crystal  case  method  remark  result
atomic H adsorbed on Mo(321) precovered with 7.8 H per nm²  1.67 nm² cell  r2SCAN+rVV10//rev-vdW-DF2  the same calculation in rev-vdW-DF2 missed its lab check on clean surfaces  H2(g)-referenced formation energy -0.80 eV
amorphous InGaZnO4 (quenching rate = 270 K/ps) with one O atom replaced by N  O site originally coordinated by two Zn (1.87, 1.98 Å) and two In (2.08, 2.22 Å), Fermi level at the CBM, relative to ½N2 and ½O2  HSE06 hybrid DFT  a learned potential made the glass; not checked against measurements, and a related check on crystals missed; one site in one model; includes a lasting rearrangement of the glass  energy required to form the defect in charge state +1 5.37 eV
atomic H on F-precovered Ru(0001) (9.8 F/nm²)  A = 1.02 nm²  rev-vdW-DF2  this method missed its lab check on clean surfaces  H2(g)-referenced formation energy -0.41 eV; change in adsorbate binding energy from the clean surface (positive = weakened, negative = strengthened) 0.21 eV
SiH3 coadsorbed with a pre-existing CH3CH(CH3)O adlayer (4.4 per nm²) on Si-terminated C54-TiSi2(111)  A = 1.36 nm²  RPBE//rev-vdW-DF2  the same calculation in rev-vdW-DF2 missed its lab check on clean surfaces; the surface itself rearranges; an adsorbed state may be short-lived; the layer has a lower arrangement that the search missed; the search may have missed a lower arrangement of the layer  formation energy referenced to gas-phase SiH4 and H2 1.12 eV; change in adsorbate binding energy from the clean surface (positive = weakened, negative = strengthened) 1.10 eV
adsorbed Ir(CH2CHCH) on Ir(111)  -  RPBE//rev-vdW-DF2  the same calculation in rev-vdW-DF2 missed its lab check  formation energy referenced to solid Ir and gas-phase CH4 and H2 4.49 eV
one added water molecule (whole or as two hydroxyls) in amorphous In-Ga oxide (In:Ga = 1:1)  at a site beside a void where it rests at charge 0 as two hydroxyls, with O bonded to In at 2.15 Å, Ga at 2.19 Å, In at 2.34 Å, and O bonded to In at 2.21 Å, In at 2.29 Å, Fermi level at the conduction band minimum, against water vapour  HSE06 hybrid DFT  a learned potential made the glass; not checked against measurements, and a related check on crystals missed; without dispersion; one site in one model  energy required to form the defect in charge state 0 -0.87 eV
atomic H adsorbed on Rh(211) precovered with 2.2 (Cp) per nm²  1.78 nm² cell  RPBE//rev-vdW-DF2  the same calculation in rev-vdW-DF2 missed its lab check on clean surfaces  H2(g)-referenced formation energy -0.31 eV
CH2CH* on Al-terminated RuAl(100)  -  RPBE//rev-vdW-DF2  the same calculation in rev-vdW-DF2 missed its lab check  formation energy referenced to gas-phase CH4 and H2 2.57 eV